{"formula": "SiO2 on polar-face GaN", "case": "N atom (bonded to 3 Ga at 1.84 Å; 0.0 Å from the defect's centre; 1.0 Å into the GaN from the interface at the N face (000-1) of GaN) at an N dangling bond (backed by three Ga) (charge -1; 1.0 Å into the GaN from the interface at the N face (000-1) of GaN) in a stack", "xc": "r2SCAN ΔSCF on HSE06 geometries", "remark": "atoms' shifts narrowly missed their lab check; one small model of the interface", "core-level N 1s binding-energy shift (relative to the same atom without the defect) [eV]": -2.63}
{"formula": "bare GaAs (110) substrate", "case": "N atom (in C2H6N; bonded to 2 C, and to Ga of the surface) of the adsorbed product of the step Hf(NMe2)4 → Hf(NMe2)3* + NMe2*, coverage 0.74 per nm²", "xc": "r2SCAN ΔSCF on r2SCAN+rVV10 geometries", "remark": "not checked against measurements; the product may have lower forms", "core-level N 1s binding-energy shift (relative to N bonded to 2 C and Hf in gaseous Hf(NMe2)4) [eV]": -0.79, "initial-state part of the N 1s shift (relative to N bonded to 2 C and Hf in gaseous Hf(NMe2)4) [eV]": 0.82, "final-state (screening) part of the N 1s shift (relative to N bonded to 2 C and Hf in gaseous Hf(NMe2)4) [eV]": -1.61}
{"formula": "non-crystalline SiO2 carrying 4.1 OH per nm² of surface", "case": "N atom (bonded to 2 C and Hf, and to Si of the surface) of intact adsorbed Hf(NEtMe)4, coverage 0.69 per nm²", "xc": "HSE06 ΔSCF on r2SCAN+rVV10 geometries", "remark": "not checked against measurements; one small patch, and a learned potential made the glass; the surface is metastable, as it has a lower form; at best metastable, as a reacted form is lower", "core-level N 1s binding-energy shift (relative to N bonded to 2 C and Hf in gaseous Hf(NEtMe)4) [eV]": 1.72}
{"formula": "wurtzite aluminum nitride", "sg": "P63mc, No. 186", "case": "interstitial N neighboring interstitial N (N_i–N_i), charge 0, atom: N with 2 N at 1.26 to 1.39 Å and 2 Al at 1.81 to 2.28 Å, part of the defect", "xc": "r2SCAN ΔSCF", "remark": "such values missed their lab check", "core-level N 1s binding-energy shift (relative to the perfect crystal) [eV]": 3.71, "initial-state part of the N 1s shift (relative to the perfect crystal) [eV]": 3.77, "final-state (screening) part of the N 1s shift (relative to the perfect crystal) [eV]": -0.06}